DFT results

* Mn3Si (Fm-3m), Bi substituting for Si, 25% Bi: DFT-HSE06 (remark: doubtful: the cells may be in different spin or electronic states, so their differences needn't come from the stated change) electronic density of states near the Fermi level (within about 0.4 eV) 0.532 states/eV per atom, spin polarization ratio near the Fermi energy -64.15 %, net spin magnetization integrated over the cell 48.87 μ_B, maximum atom-resolved spin moment 4.343 μ_B
* BaIrRhP2 (#119), V_Ba^{0}, 25 atoms/cell: DFT-PBEsol electronic density of states near the Fermi level (within about 0.4 eV) 0.470 states/eV per atom
* D011 nickel trialuminide: DFT-r2SCAN electronic density of states near the Fermi level (within about 0.4 eV) 0.266 states/eV per atom
* D88 pentatitanium trisilicide, Nb_Ti (8-fold site), on 1 of 30 sublattice sites: DFT-HSE06 electronic density of states near the Fermi level (within about 0.4 eV) 0.406 states/eV per atom